{"formula": "trigonal SrCaIn4Sb2As2(01-11) slab", "sg": "P-3m1", "xc": "r²SCAN+rVV10", "surface energy γ [J/m^2]": 0.77}
{"formula": "rhombohedral Pd9In7Se4", "sg": "R-3m", "case": "spin-orbit: if heavy", "xc": "DFT-r2SCAN", "phonon-limited resistivity at 300 K along the most conductive direction (r2SCAN, with any spin-orbit correction) [μΩ cm]": 91.75, "resistivity anisotropy ρ_max/ρ_min (r2SCAN, with any spin-orbit correction)": 1.51, "Ziman resistivity ρ_e-ph at T = 77 K (r²SCAN plus SOC correction, if any) [μΩ cm]": 21.18, "r2SCAN phonon-limited temperature coefficient of resistivity α at 300 K with any correction for spin-orbit coupling [% per K]": 0.346, "electron mean free time in the Drude model at 300 K [fs]": 9.3, "unscreened plasma frequency ω_p from the r²SCAN functional [eV]": 2.26}
{"formula": "Li2Ge2Te3", "sg": "R-3m", "xc": "DFT-r2SCAN", "shear modulus of elasticity [GPa]": 28, "tensile modulus [GPa]": 69}
{"formula": "rhombohedral ordered MoGa0.75Al4.25", "sg": "R32", "xc": "DFT-r2SCAN", "cell volume per atom [Å³/atom]": 15.2}
{"formula": "rhombohedral Ba2HgTaO6", "sg": "R-3", "xc": "r²SCAN+rVV10", "net magnetic moment μ [μB/atom]": 0.00}
{"formula": "rhombohedral CsAu3", "sg": "R-3m", "xc": "DFT-r2SCAN", "hyperbolic bandwidth [eV]": 1.21, "chroma in the L*a*b* color space": 3, "lightness L*": 74, "redness (a*)": 3, "yellowness (b*)": 1, "minimum plasma energy over polarizations [eV]": 2.17}
{"formula": "monoclinic Tm5S7", "sg": "C2/m", "xc": "r²SCAN+rVV10", "reflectance difference between polarizations at 1064 nm [points]": 35}
{"formula": "cubic BaLaAlGeO6", "sg": "F-43m", "case": "temperature: 300, mass of: La, mass: 50.0", "xc": "Boltzmann equation in r²SCAN, with La's mass set to 50", "share of κ_lat due to interband phonon tunnelling at 300 K (r2SCAN, Boltzmann equation, mass substitution on one element) [%]": 14.32, "Γ_4ph/Γ_total of heat-carrying phonons at 300 K (r2SCAN, BTE, mass of one element changed) [%]": 25.5, "Λ_50 at 300 K (phonon BTE, r2SCAN, mass of one element changed) [nm]": 5.7, "r2SCAN phonon thermal conductivity in the a direction at 300 K from Boltzmann transport theory with one element's mass artificially altered [W/(m K)]": 4.15, "b-axis lattice thermal conductivity at 300 K (BTE, r2SCAN) with the atomic mass of one element changed [W/(m K)]": 4.15, "r²SCAN Boltzmann transport lattice thermal conductivity κ_lat along c at 300 K with an artificial mass for one element [W/(m K)]": 4.15}